Simulation summary

The reaction SiH2Cl2(g) + H* → SiHCl2* + H2(g) (exchange with a surface group; the two bonds swap partners) at a surface Sn atom next to Ge on hydrogen-terminated Ge(001)-2×1 surface (2.56 nm² cell) was studied in r2SCAN+rVV10, where its new Si-Sn bond length in the product equals 2.57 angstrom.